According to transition-state theory on optB88-vdW//r2SCAN+rVV10, the reaction [C12H28NSi]* + Ru(EtCp)2 → EtCp* + [C12H28NSi]Ru(EtCp)* (Ru(EtCp)2 = bis(ethylcyclopentadienyl)ruthenium) at a full inhibitor layer of (dimethylamino)dimethyl(octyl)silane (bound by SiMe2(nOct)(NMe2) → SiC12H28N* + ½ H2; 1.9 per nm²), less one molecule per cell, on Ru(0001) (clean surface) (1.57 nm² supercell, gas pressure 10 Pa) (remark: not checked against measurements; a structure isn't fully relaxed; from a constrained structure, not a true saddle; the reference layer relaxed to a lower form; with estimated vibrations) has a log10 k<sub>fwd</sub> (k<sub>fwd</sub> in s⁻¹, adsorbed reactant) at 250 °C of -27.3.